Simulation summary

We ran r²SCAN+rVV10 on P-4m2 HgCdTe2(001) [zincblende (100)] on Fm-3m PbPo(100) and found that its work of separation is 0.471 J/m², its shortest distance across is 3.35 Å and its interface dipole is 0.0810 eV. When amorphous SiO2/HfO2 with an oxide layer of 50% In and 50% Sn is calculated with DFT (r2SCAN) (remark: a learned potential made the glass), the threshold shift is -0.106 V, the added thickness is 2.53 Å and the energy per cation from its crystalline oxide is 0.599 eV.